First-principles data

We ran r²SCAN+rVV10 on MgAl2S4 (magnesium thioaluminate) in R-3m, rhombohedral (at T = 300 K) and found that its median speed (heat carriers along the worst direction) is 2.3 km/s and its median lifetime (heat carriers along the worst direction) is 280 ps.

We ran DFT (r2SCAN) on SnCaTeO6 in P312, trigonal (at T = 600 K) and found that its median speed (heat carriers along the worst direction) is 1.6 km/s and its median lifetime (heat carriers along the worst direction) is 7.2 ps.

When CoS2O6F2 (cobalt(II) fluorosulfate) in P-3, trigonal (at T = 300 K) is calculated with r²SCAN+U+rVV10, the median speed (heat carriers along the worst direction) is 1.3 km/s and the median lifetime (heat carriers along the worst direction) is 9.3 ps.

When Pd3Na2O4 in Immm, orthorhombic (at T = 600 K) is calculated with DFT (r2SCAN), the median speed (heat carriers along the best direction) is 2.4 km/s and the median lifetime (heat carriers along the best direction) is 4.8 ps.

We ran DFT (r2SCAN) on Mg2GaO2(BO3) in Pbam (at 600 K) and found that its median speed (heat carriers along the worst direction) is 3.4 km/s and its median lifetime (heat carriers along the worst direction) is 4.4 ps.

We ran r²SCAN+rVV10 on 1T-platinum disulfide (at T = 300 K) and found that its median speed (heat carriers along the worst direction) is 1.0 km/s and its median lifetime (heat carriers along the worst direction) is 98 ps.

When W2LuCsO8 in P2/c, monoclinic (at T = 600 K) is calculated with DFT (r2SCAN), the median speed (heat carriers along the best direction) is 1.6 km/s and the median lifetime (heat carriers along the best direction) is 1.2 ps.

When KGdPdO3 in C2/m (at 300 K) is calculated with DFT (r2SCAN), the median speed (heat carriers along the worst direction) is 1.6 km/s and the median lifetime (heat carriers along the worst direction) is 13 ps.